DFT results

With DFT-PBEsol, we obtain for randomly distributed substitutional Si on Rh sites in Rh (space group Fm-3m, No. 225) (12.0 per 100 lattice sites) a root-mean-square displacement of atoms from their ideal lattice positions of 0.11 Å and a largest principal strain against the perfect crystal at equal volume (in any cell, uncertain by up to 2 points) of 0.7 %.

Calculations on random vacancies on the Rh sublattice of Rh-Al compound RhAl (space group Pm-3m, No. 221) (6.1 per 100 lattice sites, or 12% of the Rh sites) with DFT-PBEsol yield a root-mean-square displacement of atoms from their ideal lattice positions of 0.06 Å and a largest principal strain against the perfect crystal at equal volume (in any cell, uncertain by up to 2 points) of 0.3 %.

With DFT-PBEsol, we obtain for hydrogen atoms inserted at random interstitial positions in Ru (space group P63/mmc, No. 194) (3.1 per 100 lattice sites) a root-mean-square displacement of atoms from their ideal lattice positions of 0.02 Å, a largest principal strain against the perfect crystal at equal volume (in any cell, uncertain by up to 2 points) of 0.1 % and an average interstitial–Ru coordination number of 6.

Calculations on randomly distributed substitutional Al on Ti sites in Ti (space group P63/mmc, No. 194) (12.0 per 100 lattice sites) with DFT-PBEsol yield a root-mean-square displacement of atoms from their ideal lattice positions of 0.07 Å and a largest principal strain against the perfect crystal at equal volume (in any cell, uncertain by up to 2 points) of 0.4 %.